1. a free-standing (010) film of 6 cation layers cut from polar orthorhombic (Pca21) HfO2, polar axis c, at +1.5% biaxial strain, bare: r2SCAN+rVV10 (remark: this method missed its lab check; it may have no barrier to the lower form; only metastable) cation layer 1–2 spacing change vs. bulk (layer 1 at surface, avg. of both sides) -4.2 %, cation layer 2–3 spacing change vs. bulk (layer 1 at surface, avg. of both sides) 0.3 %, cation layer 3–4 spacing change vs. bulk (layer 1 at surface, avg. of both sides) -1.0 %
2. free-standing (010) slab of polar orthorhombic (Pca21) Hf<sub>0.5</sub>Zr<sub>0.5</sub>O<sub>2</sub> with 6 cation layers, polarization along c, alternating Hf and Zr planes, 1 O per 27 Å² cell on each surface replaced by 2 Cl each: r2SCAN+rVV10 (remark: not checked against measurements) cation layer 1–2 spacing change vs. bulk (layer 1 at surface, avg. of both sides) -0.6 %, cation layer 2–3 spacing change vs. bulk (layer 1 at surface, avg. of both sides) 0.1 %, cation layer 3–4 spacing change vs. bulk (layer 1 at surface, avg. of both sides) -0.2 %
3. a free-standing (010) film of 8 cation layers cut from polar orthorhombic (Pca21) ZrO2, polar axis c, bare: r2SCAN+rVV10 (remark: this method missed its lab check) cation layer 1–2 spacing change vs. bulk (layer 1 at surface, avg. of both sides) -3.5 %, cation layer 2–3 spacing change vs. bulk (layer 1 at surface, avg. of both sides) 0.3 %, cation layer 3–4 spacing change vs. bulk (layer 1 at surface, avg. of both sides) -0.5 %, cation layer 4–5 spacing change vs. bulk (layer 1 at surface, avg. of both sides) 0.1 %
4. a free-standing (110) film of 3 cation layers cut from zinc blende (F-43m) AlN, indexed on a 4.4 × 4.4 × 4.4 Å cell, bare: r2SCAN+rVV10 (remark: this method missed its lab check) cation layer 1–2 spacing change vs. bulk (layer 1 at surface, avg. of both sides) -10.3 %
5. isolated Al<sub>2</sub>O<sub>3</sub>(100) slab of 5 cation layers built from the θ phase (C2/m), indices defined for lattice constants 11.8, 2.9, 5.6 Å, nothing adsorbed: r2SCAN+rVV10 (remark: this method missed its lab check) relaxation of the metal-layer spacing d_1,2 compared with the bulk crystal (first layer on the side with the higher vacuum energy level) 3.8 %, relaxation of the metal-layer spacing d_2,3 compared with the bulk crystal (first layer on the side with the higher vacuum energy level) 0.1 %, relaxation of the metal-layer spacing d_3,4 compared with the bulk crystal (first layer on the side with the higher vacuum energy level) -0.4 %, relaxation of the metal-layer spacing d_4,5 compared with the bulk crystal (first layer on the side with the higher vacuum energy level) -0.1 %
6. 3-cation-layer unsupported (101) slab of anatase TiO<sub>2</sub> (space group I41/amd), clean surface: r2SCAN+rVV10 (remark: this method missed its lab check) cation layer 1–2 spacing change vs. bulk (layer 1 at surface, avg. of both sides) -0.2 %